α-cristobalite SiO2(101) with a single-silanol density of 4.9 nm⁻², band of the O-H stretch of weakly hydrogen-bonded OH bonded to Si (2 modes per cell) at the reacting site after the step O-SiMe3* + HfCl4 → O-HfCl3* + SiMe3Cl (earlier: SiMe3(NMe2) binds at O-H and loses NMe2 as HNMe2), computational cell 1.6 nm² in area by GGA-PBEsol (remark: such values missed their lab check in r2SCAN+rVV10; the product may have lower forms) => intensity-weighted centroid of the harmonic frequencies 3601 1/cm